crystal  system  functional  distance between Sr and its nearest neighbor As in the +1 charge state [Å]  displacement of Sr from the lattice site in charge state +1 [Å]  distance between Sr and its nearest neighbor As in the 0 charge state [Å]  displacement of Sr from the lattice site in charge state 0 [Å]  distance between Sr and its nearest neighbor As in the -1 charge state [Å]  displacement of Sr from the lattice site in charge state -1 [Å]
luzonite Ga0.75Al0.25As  point defect Sr_{Al}, alloy with an ordered atomic arrangement  DD-RSH-CAM  2.84  0.82  2.81  0.68  2.83  0.13